CrSbSe3 in Pnma, element: Cr | r²SCAN+U+V | mean U by linear response in r2SCAN: 5.99 eV | mean V to the ligands by linear response in r2SCAN: 0.48 eV